Formula & System & Method & Remark & Result \\
\hline
amorphous oxide of Ga and Zn in the atomic ratio 1:1 & Zn atom (bonded to 4 O at 1.90 to 2.11 Å), defect-free, melt-quenched sample 6 & r²SCAN & such values missed their lab check; a learned potential made the glass & C_Q (e²qQ/h) of ⁶⁷Zn -26.5 MHz; EFG tensor asymmetry 0.50 \\
amorphous oxide of Ga and Zn in the atomic ratio 1:5 & Zn atom (with a share of the trapped electrons; neighbours O at 1.95, 1.97 and 2.06 Å; nearest metal Zn at 2.52 Å; 4.14 Å from the defect) at interstitial H (charge -1; as a hydroxyl; nearest metals Zn at 2.3 Å, Zn at 2.4 Å, Zn at 2.6 Å, Ga at 2.6 Å and Zn at 2.6 Å) & LAK on r2SCAN geometries & such values missed their lab check; a learned potential made the glass; metals trap two of the electrons, and in HSE06 such forms are almost never as stable as charge +1; includes a lasting rearrangement of the glass & C_Q (e²qQ/h) of ⁶⁷Zn 15.8 MHz; EFG tensor asymmetry 0.78 \\
amorphous oxide of In and Zn in the atomic ratio 1:5 & Zn atom (neighbours O at 1.94, 1.97 and 2.09 Å; H at 1.66 Å; nearest metal Zn at 2.46 Å; 1.66 Å from the defect) at interstitial H (charge -1; as H on metal; nearest metals Zn at 1.7 Å, Zn at 1.7 Å, Zn at 2.6 Å, In at 2.6 Å and In at 3.3 Å) & r²SCAN & such values missed their lab check; a learned potential made the glass; usually not the lowest form at this charge & C_Q (e²qQ/h) of ⁶⁷Zn 21.7 MHz; EFG tensor asymmetry 0.57 \\
amorphous oxide of In and Zn in the atomic ratio 1:3 & Zn atom (bonded to 4 O at 1.92 to 2.02 Å) (the higher in coupling of 2 such), defect-free, melt-quenched sample 6 & HSE06 on r2SCAN geometries & such values missed their lab check; a learned potential made the glass; the sign means little, as η is near 1 & C_Q (e²qQ/h) of ⁶⁷Zn 12.5 MHz \\
a-In–Ga–Zn–O with cation ratio In:Ga:Zn = 2:1:3 & Zn atom (bonded to 4 O at 1.92 to 2.03 Å), defect-free, melt-quenched sample 7 & HSE06 on r2SCAN geometries & such values missed their lab check; a learned potential made the glass & C_Q (e²qQ/h) of ⁶⁷Zn 24.6 MHz \\
amorphous oxide of In and Zn in the atomic ratio 1:2 & Zn atom (bonded to 4 O; 2.88 Å from the defect) at interstitial H (charge -1; as H on metal; nearest metals Zn at 1.6 Å, In at 1.8 Å, Zn at 2.4 Å, Zn at 2.9 Å and Zn at 3.1 Å) & r²SCAN & such values missed their lab check; a learned potential made the glass; usually not the lowest form at this charge & C_Q (e²qQ/h) of ⁶⁷Zn 25.3 MHz; EFG tensor asymmetry 0.77 \\
amorphous oxide of Ga and Zn in the atomic ratio 1:2 & Zn atom (bonded to 4 O; 2.37 Å from the defect) at an O vacancy holding two H (charge +2; as one H on metal and a hydroxyl; the missing O was bonded to 2 Ga and 1 Zn; nearest metals Ga at 1.9 Å, Ga at 1.9 Å, Ga at 2.9 Å, Zn at 3.0 Å and Zn at 3.3 Å) & r²SCAN & such values missed their lab check; a learned potential made the glass & C_Q (e²qQ/h) of ⁶⁷Zn -15.8 MHz; EFG tensor asymmetry 0.58 \\
amorphous In-Ga-Zn oxide (In:Ga:Zn = 1:3:6) & Zn atom (neighbours O at 1.92, 1.96, 2.05 and 2.13 Å; nearest metal Zn at 2.59 Å; 3.98 Å from the defect) at interstitial H (charge +1; as a hydroxyl; nearest metals Zn at 2.3 Å, Zn at 2.4 Å, Ga at 2.5 Å, Zn at 2.6 Å and Ga at 2.7 Å) & HSE06 on r2SCAN geometries & such values missed their lab check; a learned potential made the glass; the sign means little, as η is near 1 & C_Q (e²qQ/h) of ⁶⁷Zn 22.0 MHz; EFG tensor asymmetry 0.99 \\
a-In–Ga–Zn–O with cation ratio In:Ga:Zn = 2:1:2 & Zn atom (with a share of the trapped electrons; neighbours O at 1.91, 2.03, 2.18 and 2.34 Å; nearest metal Zn at 2.44 Å; 2.59 Å from the defect) at interstitial H (charge -1; as a hydroxyl; nearest metals Zn at 2.6 Å, In at 2.6 Å, In at 2.9 Å, In at 2.9 Å and In at 3.0 Å) & HSE06 on r2SCAN geometries & such values missed their lab check; a learned potential made the glass; it may ionize in a larger cell; metals trap two of the electrons, and in HSE06 such forms are almost never as stable as charge +1; the sign means little, as η is near 1 & C_Q (e²qQ/h) of ⁶⁷Zn 20.1 MHz; EFG tensor asymmetry 0.96 \\
a-In–Ga–Zn–O with cation ratio In:Ga:Zn = 1:1:4 & Zn atom (bonded to 4 O; 2.97 Å from the defect) at interstitial H (charge +1; as a hydroxyl; nearest metals Zn at 2.4 Å, Ga at 2.4 Å, Zn at 2.6 Å, In at 2.7 Å and Ga at 2.8 Å) & HSE06 on r2SCAN geometries & such values missed their lab check; a learned potential made the glass; includes a lasting rearrangement of the glass & C_Q (e²qQ/h) of ⁶⁷Zn 11.7 MHz \\
a-In–Ga–Zn–O with cation ratio In:Ga:Zn = 5:1:6 & Zn atom (bonded to 4 O at 1.96 to 2.00 Å), defect-free, melt-quenched sample 6 & HSE06 on r2SCAN geometries & such values missed their lab check; a learned potential made the glass & C_Q (e²qQ/h) of ⁶⁷Zn 16.0 MHz \\
amorphous Ga-Zn oxide (Ga:Zn = 5:1) & Zn atom (bonded to 4 O and 1 H; to 5 O without the defect; 2.02 Å from the defect) at interstitial H (charge -1; as H on metal; nearest metals Ga at 1.5 Å, Zn at 2.0 Å, Ga at 3.0 Å, Ga at 3.3 Å and Ga at 3.3 Å) & HSE06 on r2SCAN geometries & such values missed their lab check; a learned potential made the glass; usually not the lowest form at this charge; includes a lasting rearrangement of the glass & C_Q (e²qQ/h) of ⁶⁷Zn -19.2 MHz \\
amorphous In-Zn oxide (In:Zn = 2:1) & Zn atom (bonded to 4 O; 3.85 Å from the defect) at an O vacancy (charge 0; the missing O was bonded to 3 In; nearest metals In at 1.7 Å, In at 2.1 Å, In at 3.4 Å, In at 3.6 Å and In at 3.8 Å) & LAK on r2SCAN geometries & such values missed their lab check; a learned potential made the glass; it may ionize in a larger cell & C_Q (e²qQ/h) of ⁶⁷Zn 23.9 MHz \\
amorphous oxide of Ga and Zn in the atomic ratio 2:1 & Zn atom (bonded to 4 O; 3.87 Å from the defect) at an O vacancy (charge 0; the missing O was bonded to 2 Ga and 1 Zn; nearest metals Ga at 1.2 Å, Ga at 1.5 Å, Zn at 2.7 Å, Ga at 3.5 Å and Zn at 3.6 Å) & HSE06 on r2SCAN geometries & such values missed their lab check; a learned potential made the glass; includes a lasting rearrangement of the glass & C_Q (e²qQ/h) of ⁶⁷Zn 27.9 MHz \\
melt-quenched amorphous InGaZnO₄ (quench rate 3 K/ps) & Zn atom (bonded to 3 O; to 4 O without the defect; 1.52 Å from the defect) at an O vacancy (charge 0; the missing O was bonded to 1 In, 1 Ga and 1 Zn; nearest metals Zn at 1.5 Å, In at 1.6 Å, Ga at 2.6 Å, Ga at 3.3 Å and In at 3.7 Å) & LAK on r2SCAN geometries & such values missed their lab check; a learned potential made the glass & C_Q (e²qQ/h) of ⁶⁷Zn 26.8 MHz \\
a-In–Ga–Zn–O with cation ratio In:Ga:Zn = 1:1:2 & Zn atom (bonded to 4 O; 3.54 Å from the defect) at an O vacancy (charge 0; the missing O was bonded to 1 In and 2 Zn; nearest metals Zn at 1.9 Å, Zn at 2.0 Å, Ga at 2.7 Å, In at 2.7 Å and Zn at 3.5 Å) & HSE06 on r2SCAN geometries & such values missed their lab check; a learned potential made the glass & C_Q (e²qQ/h) of ⁶⁷Zn 42.0 MHz \\